Calculated properties

reaction CNH2* → NH2* + C* on Sc/Si-terminated ScSi(010) (axes c < a < b) by rev-vdW-DF2 → r(C···N) of the scissile bond in the transition structure 2.15 Å, ν_imag of the transition state (magnitude, slab frozen) 420 1/cm, net QTAIM charge on the adsorbate in the transition state -2.09 e, ZPE correction to the forward barrier -0.11 eV